{"formula": "Al2SiO5", "sg": "C2/m", "xc": "r²SCAN", "density [g/cm³]": 3.69, "energy above competing phases [meV/atom]": 209, "cohesive energy [eV/atom]": 6.25, "experiment": "Al2SiO5 (andalusite, Pnnm): density = 3.15 g/cm³"}
{"formula": "TiZnSn6", "sg": "Pbcm", "xc": "r²SCAN", "density [g/cm³]": 6.90, "energy above competing phases [meV/atom]": 77, "cohesive energy [eV/atom]": 3.24, "states at Fermi level [per eV per atom]": 0.26}
{"formula": "CCoLu", "sg": "#129", "xc": "r²SCAN", "density [g/cm³]": 9.88, "energy above competing phases [meV/atom]": 222, "cohesive energy [eV/atom]": 5.73, "states at Fermi level [per eV per atom]": 0.40}
{"formula": "Cu2FPSe4", "sg": "#5", "xc": "r2SCAN+rVV10", "density [g/cm³]": 4.34, "energy above competing phases [meV/atom]": 150, "cohesive energy [eV/atom]": 3.35}
{"formula": "NaScGaZr2N5", "sg": "R3m", "xc": "r²SCAN", "density [g/cm³]": 5.22, "energy above competing phases [meV/atom]": 48, "cohesive energy [eV/atom]": 5.80}
{"formula": "Ru2VO5", "sg": "P21/c", "xc": "r2SCAN+U", "density [g/cm³]": 6.76, "energy above competing phases [meV/atom]": 54, "states at Fermi level [per eV per atom]": 0.23}
{"formula": "Zn2Ga2O5", "sg": "Cmcm", "xc": "r²SCAN", "density [g/cm³]": 5.55, "energy above competing phases [meV/atom]": 97, "cohesive energy [eV/atom]": 4.37}
{"formula": "Pd8TiV3", "sg": "#47", "xc": "r²SCAN", "density [g/cm³]": 9.98, "energy above competing phases [meV/atom]": 32, "cohesive energy [eV/atom]": 4.68, "states at Fermi level [per eV per atom]": 0.69}